{"formula": "Cu2InAlO4", "sg": "C2/m", "case": "(010)-plane biaxial strain: -0.5%", "xc": "GGA-PBEsol", "distance from oxygen to the furthest atom in its first coordination sphere [angstrom]": 2.174, "strain perpendicular to the (010) plane [%]": 0.445}
{"formula": "NaLiMo2O4", "sg": "C2/m", "case": "(100)-plane biaxial strain: -1.6%", "xc": "GGA-PBEsol", "distance from oxygen to the furthest atom in its first coordination sphere [angstrom]": 2.375, "strain perpendicular to the (100) plane [%]": 0.970}
{"formula": "Ta2O5", "sg": "C2/m", "case": "(100)-plane biaxial strain: +2%", "xc": "GGA-PBE", "distance from oxygen to the furthest atom in its first coordination sphere [angstrom]": 2.074, "strain perpendicular to the (100) plane [%]": -1.138}
{"formula": "MoNbTi2O8", "sg": "C2/m", "case": "(010)-plane biaxial strain: -1%", "xc": "GGA-PBEsol", "distance from oxygen to the furthest atom in its first coordination sphere [angstrom]": 2.031, "strain perpendicular to the (010) plane [%]": 1.042}
{"formula": "MgHf2O5", "sg": "Cmcm", "case": "at 5 gigapascals", "xc": "GGA-PBEsol", "distance from oxygen to the furthest atom in its first coordination sphere [angstrom]": 2.224, "volume change [%]": -2.913}
{"formula": "ZnSiO3", "sg": "Imm2", "case": "(010)-plane biaxial strain: +2%", "xc": "GGA-PBEsol", "distance from oxygen to the furthest atom in its first coordination sphere [angstrom]": 2.033, "strain perpendicular to the (010) plane [%]": -1.289}
{"formula": "brownmillerite Ba2In2O5", "case": "-0.75% [100] uniaxial strain", "xc": "GGA-PBEsol", "distance from oxygen to the furthest atom in its first coordination sphere [angstrom]": 2.154, "mean transverse strain ε_trans [%]": 0.295}
{"formula": "Pb3ZrTi2O9", "sg": "Pmm2", "case": "(001)-plane biaxial strain: +1%", "xc": "r2SCAN meta-GGA", "distance from oxygen to the furthest atom in its first coordination sphere [angstrom]": 2.142}
{"formula": "Ta3VO10", "sg": "Pm", "case": "(001)-plane biaxial strain: +3%", "xc": "r2SCAN meta-GGA", "distance from oxygen to the furthest atom in its first coordination sphere [angstrom]": 2.195, "strain perpendicular to the (001) plane [%]": -2.358}
{"formula": "MoO3", "sg": "Cmcm", "case": "at 4 gigapascals", "xc": "rev-vdW-DF2", "distance from oxygen to the furthest atom in its first coordination sphere [angstrom]": 1.938, "volume change [%]": -7.995}
{"formula": "Nb2RuIrO8", "sg": "Cmmm", "xc": "GGA-PBE", "distance from oxygen to the furthest atom in its first coordination sphere [angstrom]": 2.041}
{"formula": "H2CdO2", "sg": "Cm", "xc": "GGA-PBEsol", "distance from oxygen to the furthest atom in its first coordination sphere [angstrom]": 1.015}
{"formula": "NiCdO4", "sg": "Amm2", "case": "at 5 gigapascals", "xc": "PBE+D3(BJ)", "distance from oxygen to the furthest atom in its first coordination sphere [angstrom]": 2.492, "volume change [%]": -3.368}
{"formula": "wolframite NiWO4", "case": "(100)-plane biaxial strain: -1%", "xc": "GGA-PBEsol", "distance from oxygen to the furthest atom in its first coordination sphere [angstrom]": 2.092, "strain perpendicular to the (100) plane [%]": 1.132}
{"formula": "Li2MnSiO4", "sg": "Fmm2", "case": "(100)-plane biaxial strain: +0.5%", "xc": "GGA-PBEsol", "distance from oxygen to the furthest atom in its first coordination sphere [angstrom]": 1.653, "strain perpendicular to the (100) plane [%]": -0.359}
{"formula": "MnVO4", "sg": "P2_1/c", "case": "(010)-plane biaxial strain: +2.4%", "xc": "GGA-PBE", "distance from oxygen to the furthest atom in its first coordination sphere [angstrom]": 1.987, "strain perpendicular to the (010) plane [%]": -3.064}
{"formula": "HMnO2", "sg": "P21/c", "case": "+3% uniaxial strain along [100]", "xc": "DFT-LDA", "distance from oxygen to the furthest atom in its first coordination sphere [angstrom]": 1.258, "mean transverse strain ε_trans [%]": -0.850}
{"formula": "ordered Sn0.5Ge0.5O2", "sg": "Cmmm", "case": "(001)-plane biaxial strain: -1%", "xc": "GGA-PBE", "distance from oxygen to the furthest atom in its first coordination sphere [angstrom]": 2.084, "strain perpendicular to the (001) plane [%]": 0.703}
{"formula": "RuO4", "sg": "C2/c", "case": "-0.8% [001] uniaxial strain", "xc": "r2SCAN+D3(BJ)", "distance from oxygen to the furthest atom in its first coordination sphere [angstrom]": 1.689, "mean transverse strain ε_trans [%]": 0.202}
{"formula": "YLuSi2O7", "sg": "C2", "case": "(001)-plane biaxial strain: +1.6%", "xc": "GGA-PBE", "distance from oxygen to the furthest atom in its first coordination sphere [angstrom]": 1.652, "strain perpendicular to the (001) plane [%]": -1.750}
{"formula": "Hf2SnSiO8", "sg": "P-1", "case": "+1% biaxial strain in the (010) plane", "xc": "GGA-PBEsol", "distance from oxygen to the furthest atom in its first coordination sphere [angstrom]": 2.117, "strain perpendicular to the (010) plane [%]": -0.768}
{"formula": "GaAlO3", "sg": "Cm", "case": "(001)-plane biaxial strain: +1.5%", "xc": "GGA-PBEsol", "distance from oxygen to the furthest atom in its first coordination sphere [angstrom]": 2.066, "strain perpendicular to the (001) plane [%]": -0.839}
{"formula": "orthorhombic tridymite (SiO2)", "sg": "C222_1", "case": "(001)-plane biaxial strain: -1%", "xc": "GGA-PBEsol", "distance from oxygen to the furthest atom in its first coordination sphere [angstrom]": 1.622, "strain perpendicular to the (001) plane [%]": 0.052}
{"formula": "beta-InGaO3", "case": "at 2.5 gigapascals", "xc": "GGA-PBE", "distance from oxygen to the furthest atom in its first coordination sphere [angstrom]": 1.887, "volume change [%]": -1.848}